## splitting of surface-bound Ta(NH)Cl4 into surface-bound TaCl4 and NH on the nitrogen-terminated (10-11) face of the epsilon phase of TaN
harmonic transition-state theory on optB88-vdW//rev-vdW-DF2 results
remark: the same calculation in rev-vdW-DF2 missed its lab check on barriers; the saddle has no imaginary mode on a rigid slab; the barrier may be too low, as DFT didn't follow the whole path
log10 of the backward rate constant in site⁻¹ s⁻¹ at 300 °C and unit coverages: -0.1

## β-Si3N4 (space group P63/m), Hg on Si's site, charge 0, spin 1, about Cs symmetry, nucleus: Si with 4 N at 1.71 to 1.73 Å, 1.73 Å from the atom with the most spin
PBEsol on HSE06 geometries results
integrated spin magnetization in the atom's Voronoi volume: 0.008 electrons

## isolated Au adatom on the bare InAs(110) surface
transition-state theory on PBEsol with r2SCAN+rVV10's prefactor results
remark: the same calculation in r2SCAN+rVV10 missed its lab check on barriers; the search for paths was incomplete; the adatom is metastable, as it's lower once it enters or rearranges the surface; the saddle lies beneath the surface; the prefactor is assumed, and may be tenfold off
adatom hop rate per path along the second-easiest diffusion direction at 25 °C: 7.3 s⁻¹
adatom hop rate per path along the second-easiest diffusion direction at 100 °C: 1300 s⁻¹
adatom hop rate per path along the second-easiest diffusion direction at 250 °C: 480000 s⁻¹
adatom hop rate per path along the second-easiest diffusion direction at 400 °C: 1.3e+07 s⁻¹

## the reaction Zr(CH3C(CH2)CH3)Cp2Cl* → ZrCp2Cl* + CH3C(CH2)CH3* on Al-terminated D023-ZrAl3(110)
rev-vdW-DF2 results
remark: this method puts whole depositions too far uphill
reaction energy with each species adsorbed separately: -0.67 eV